First-principles data

At the r²SCAN+U level, cubic NiFeF6 (Fm-3m, No. 225) shows a net magnetization of 0.75 μB/atom.

At the DFT-PBEsol level, monoclinic potassium tetrafluoromanganate(III) (KMnF4) (P2_1/c, No. 14) shows a net magnetization of 0.67 μB/atom.

At the DFT (r2SCAN) level, BaRu2Si2 (I4/mmm) shows a net magnetization of 0.00 μB/atom.

According to r²SCAN+rVV10, tetragonal rhodium vanadate (RhVO4) (I4_1md, No. 109) has a net magnetization of 0.00 μB/atom.

According to r²SCAN+U, orthorhombic CsMn2F6 (Pmmm, No. 47) has a net magnetization of 0.00 μB/atom.

At the DFT (r2SCAN) level, tetragonal LaU2Sb3S3 (P4/nmm, No. 129) shows a net magnetization of 0.63 μB/atom.

According to DFT-PBE, tetragonal UNi2Si2 (I4/mmm, No. 139) has a net magnetization of 0.00 μB/atom.

At the PBE+U level, Co3O2(BO3) (P2/m) (remark: the magnetic order is undecided) shows a net magnetization of 0.00 μB/atom.